Computed values

Calculations on TaTi (P4/nmm) ((100) plane strained biaxially by +3%, remaining dimensions unchanged) with DFT-r2SCAN yield a density of states within about 0.2 eV of the Fermi level of 1.828 states/eV per atom, a mean Fermi velocity of 3.094 10⁵ m/s, an energy relative to the unstrained cell of 26.95 meV/atom and a mean in-plane stress, positive in tension of 8.045 GPa.

With TPSS, we obtain for Zr2PtNiSi4 (Pm) a density of states within about 0.2 eV of the Fermi level of 0.544 states/eV per atom.

With DFT (LDA), we obtain for Mg7Tl (P-6m2) a density of states within about 0.2 eV of the Fermi level of 0.392 states/eV per atom.

With BEEF-vdW, we obtain for Co4Pd3Ni3 (P3m1) a density of states within about 0.2 eV of the Fermi level of 1.153 states/eV per atom, a spin polarisation near the Fermi level of -70.96 % and a largest spin moment on one atom of 1.849 μB.

With DFT-HSE06, we obtain for Fe3Co4Pt3 (P3m1) a density of states within about 0.2 eV of the Fermi level of 0.346 states/eV per atom, a spin polarisation near the Fermi level of -26.51 % and a largest spin moment on one atom of 3.176 μB.

With OFR2, we obtain for Au2CdTe2 (P21/m) a density of states within about 0.2 eV of the Fermi level of 0.404 states/eV per atom.

With DFT-PBEsol, we obtain for a free-standing 2D crystal of TiReS4 a density of states within about 0.2 eV of the Fermi level of 0.326 states/eV per atom.

Calculations on Y4CuAg2In (R-3m) (on the lattice of La4CuAg2In) with DFT-r2SCAN yield a density of states within about 0.2 eV of the Fermi level of 0.792 states/eV per atom.

With WC, we obtain for MnCu2Ga (Fm-3m) (input cell with Fm-3m symmetry) a density of states within about 0.2 eV of the Fermi level of 0.334 states/eV per atom, a mean Fermi velocity of 7.460 10⁵ m/s, a spin polarisation near the Fermi level of -0.37 % and a largest spin moment on one atom of 3.457 μB.

Calculations on Ag4CuIn (F-43m) with MS-PBEl yield a density of states within about 0.2 eV of the Fermi level of 0.342 states/eV per atom.

With AM05, we obtain for MoNiCuAl (P4mm) (+2% equibiaxial strain in (100)) a density of states within about 0.2 eV of the Fermi level of 0.519 states/eV per atom, a mean Fermi velocity of 4.723 10⁵ m/s, an energy relative to the unstrained cell of 8.964 meV/atom and a mean in-plane stress, positive in tension of 5.684 GPa.

Calculations on WRuCu (I4mm) with DFT-PBEsol yield a density of states within about 0.2 eV of the Fermi level of 0.937 states/eV per atom and a mean Fermi velocity of 2.167 10⁵ m/s.

Calculations on CoNi3Se4 (P-43m) (-0.5% equibiaxial strain in (110)) with DFT (LDA) yield a density of states within about 0.2 eV of the Fermi level of 0.845 states/eV per atom, a spin polarisation near the Fermi level of 18.97 %, a largest spin moment on one atom of 0.777 μB, a magnetocrystalline anisotropy (positive for an easy axis) of 0.000 meV/atom, a magnetocrystalline anisotropy per volume (positive for an easy axis) of 0.002 MJ/m³ and an orbital moment of the most magnetic element of 0.030 μB.

With DFT-r2SCAN, we obtain for AgCu7 (P-6m2) (at 3 GPa) a density of states within about 0.2 eV of the Fermi level of 0.295 states/eV per atom.

Calculations on Cr2NbWN4 (P3m1) (+1.6% equibiaxial strain in (0001)) with r2SCAN+rVV10 yield a density of states within about 0.2 eV of the Fermi level of 0.387 states/eV per atom.

With DFT-PBEsol, we obtain for KLiAuAs (R3m) a density of states within about 0.2 eV of the Fermi level of 0.076 states/eV per atom.

With DFT-HSE06, we obtain for Sr2CdGeN (P21/m) (-3% equibiaxial strain in (001)) a density of states within about 0.2 eV of the Fermi level of 0.325 states/eV per atom and a mean in-plane stress, positive in tension of -3.297 GPa.

Calculations on Ni2Se (Cmcm) (ε_[001] = +1%, uniaxial) with DFT-r2SCAN yield a density of states within about 0.2 eV of the Fermi level of 1.045 states/eV per atom.

Calculations on Ta7Ru (Im-3m) with DFT-r2SCAN yield a density of states within about 0.2 eV of the Fermi level of 1.064 states/eV per atom, a shear modulus (Hill average) of 50.51 GPa, a Young's modulus (Hill average) of 140.5 GPa, an elastic constant C11 of 297.1 GPa, an elastic constant C12 of 173.8 GPa and an elastic constant C44 of 44.19 GPa.

With WC, we obtain for Ca2TaZrO6 (R3) a density of states within about 0.2 eV of the Fermi level of 0.288 states/eV per atom.

With rMS-RPBEl, we obtain for Ag4CoAl5 (P4/mmm) a density of states within about 0.2 eV of the Fermi level of 0.304 states/eV per atom, a spin polarisation near the Fermi level of -1.12 % and a largest spin moment on one atom of 0.842 μB.

With DFT-HSE06, we obtain for Sn2CdHgSe4 (P2/m) (on the lattice of Sn2CdHgS4) a density of states within about 0.2 eV of the Fermi level of 0.122 states/eV per atom.

With BLYP, we obtain for W2MoGe2Si4 (Fmm2) (sheared by +3% between the [001] and [100] axes) a density of states within about 0.2 eV of the Fermi level of 0.137 states/eV per atom.

With DFT-PBEsol, we obtain for Ta5WMn4 (P4/mmm) (external pressure of 6 GPa) a density of states within about 0.2 eV of the Fermi level of 0.509 states/eV per atom.